Computed values

| Compound | Case | Theory | Remark | d_NN(C–Ru) at q = +3 [Å] |
|---|---|---|---|---|
| FeSi-type RuSi | carbon at an interstitial site | HSE06 | this charge state isn't settled | 1.98 |